r²SCAN+rVV10 run on cubic K2PtBr6 (space group Fm-3m) finished: splitting of the top two valence bands = 0.00 eV
r²SCAN+rVV10 run on ZnCN3H6I3 (space group P1) finished: splitting of the top two valence bands = 0.03 eV
r²SCAN run on SiO2 (space group I4/mmm) finished: splitting of the top two valence bands = 0.07 eV
r²SCAN run on Li4Tb3TmSe8 (space group R-3m) finished: splitting of the top two valence bands = 0.02 eV
r²SCAN+rVV10 run on Ra2PoF2 (space group I4/mmm) finished: splitting of the top two valence bands = 0.00 eV
r²SCAN run on NaLiCu2O4 (space group Cm) finished: splitting of the top two valence bands = 0.59 eV
r²SCAN+rVV10 run on Li2PbSnCl6 (space group R3) finished: splitting of the top two valence bands = 0.59 eV
r²SCAN+rVV10 run on TlScIn2Cl6 (space group R-3) finished: splitting of the top two valence bands = 0.02 eV
r²SCAN run on Hf2ON2 (space group P1) finished: splitting of the top two valence bands = 0.11 eV
r²SCAN+rVV10 run on Rb2TiSeS2 (space group Cmcm) finished: splitting of the top two valence bands = 0.09 eV
r²SCAN+rVV10 run on SrP (space group P-62m) finished: splitting of the top two valence bands = 0.00 eV
r²SCAN run on Li2AgCuS2 (space group Ibam) finished: splitting of the top two valence bands = 0.28 eV